r²SCAN+U+rVV10 run on B6ClF2Mg2NO12 in #143, no spin finished: calculated Eg (direct) = 3.75 eV
HSE06 run on Be5Te3Se2 in I-4m2 finished: calculated Eg (direct) = 2.71 eV
HSE06 run on MgO2V in #141 finished: calculated Eg (direct) = 3.77 eV
HSE06 run on Cl3O3PSn in #2 finished: calculated Eg (direct) = 4.78 eV